First-principles data

Task: estimate the r²SCAN result for the (11-20) facet of Ru-Pt compound RuPt (R-3m) (4.1 Å film).
Answer: work function Φ 5.03 eV

Q: What does PBEsol give for the (11-20) facet of tantalum molybdenum nitride TaMoN (R3m) (5.9 Å film) (remark: doubtful: the cell's symmetry or starting geometry may have kept it from a lower structure)?
A: The work function Φ is 4.01 eV.

Task: estimate the AM05 result for the neutral I_Br defect (5-fold site) in MoRb2Br5I (I4mm) (36-atom cell, from the pure elements) (remark: doubtful: it includes the strain energy of another functional's geometry).
Answer: defect formation energy 0.49 eV

Task: estimate the PBEsol result for the (010) facet of ytterbium platinum germanide YbPtGe (Pnma) (8.7 Å film).
Answer: work function Φ 3.96 eV

Q: What does r²SCAN+SOC give for the Ca-Mg-Au compound Ca2MgAu (P4/mmm)?
A: The average Fermi velocity is 5.109 10⁵ m/s.

Task: estimate the LDA result for the Co_Cr defect in C15 Cr2Ti (6.25% Co).
Answer: D(E) averaged from about 0.4 eV below to about 0.4 eV above EF 0.806 states/eV per atom

Task: estimate the WC result for GaKPo2 (I4/mcm).
Answer: directionally averaged hole effective mass (harmonic mean) 0.475 m_0

Q: What does r²SCAN give for a (110) film of Ti5In4 (about 7 Å thick)?
A: The work function Φ is 4.37 eV.